Task: estimate the r²SCAN result for YSc6InN8 [Cmmm].
Answer: calculated lowest direct band-gap energy E_dir 0.812 eV

Q: What does HSE give for YScGe2O7 [C2]?
A: The calculated lowest direct band-gap energy E_dir is 6.020 eV.

Task: estimate the MS2 result for Ga4AlP2As3 [R3m] ((0001) plane strained biaxially by -3%).
Answer: calculated lowest direct band-gap energy E_dir 1.522 eV

Task: estimate the HSE result for In2AlPSb2 [Cm] (at p = 1 GPa).
Answer: calculated lowest direct band-gap energy E_dir 1.035 eV

Q: What does GGA-PBEsol give for FrRb2TaO4 [I-42m] ((001) plane strained biaxially by +2%)?
A: The calculated lowest direct band-gap energy E_dir is 3.313 eV.

Q: What does r²SCAN give for YNbSe4 [C2/c] ((010) plane strained biaxially by +2%)?
A: The calculated lowest direct band-gap energy E_dir is 0.350 eV.

Q: What does HSE give for Mg3PBr3 [Pm] (at the lattice parameters of Mg3PCl3)?
A: The calculated lowest direct band-gap energy E_dir is 2.929 eV.

Task: estimate the r²SCAN result for Mg2Zn2S3Se [P3m1].
Answer: calculated lowest direct band-gap energy E_dir 2.461 eV